Computed values

Formula; System; Functional; Remark; Result
aqueous cleavage of the Si-O bond of the silicon oxynitride cluster model Si(NH2)2(OH)-OSiH3 by HF with HCl; associative mechanism, 3 additional explicit waters, preformed etchant complex at 1 mol/L; r2SCAN-D4/SMD//B3LYP-D4; "this method missed its lab check; probably overstates the barrier, as another protonated group would leave first; another path, with a much lower barrier, may be taken instead"; "Gibbs free energy barrier at 25 °C (largest rise from the reactants or any preceding minimum) 32.5 kJ/mol; decadic logarithm of the Eyring–Polanyi rate per bond in s⁻¹ at 25 °C with the pre-formed etchant complex at 1 mol dm⁻³ 7.1"
bond-cleaving attack of water, assisted by NH3, on the Si–O bond of the SiON cluster model Si(NH2)(OH)2-OSiH3 in the aqueous phase; microsolvated by 3 extra waters, 1 mol/L etchant, associative route; ωB97M-V/SMD//B3LYP-D4; "this method missed its lab check; probably overstates the barrier, as another protonated group would leave first"; "activation free energy at 25 °C (largest rise from the reactants or any earlier minimum, on or off the pathway) 62.1 kJ/mol; log10 of the Eyring rate constant per bond (s⁻¹) at 25 °C and 1 M etchant 1.9; per-bond log_10(k_TST/L mol⁻¹ s⁻¹) at 25 °C in the dilute limit 2.5"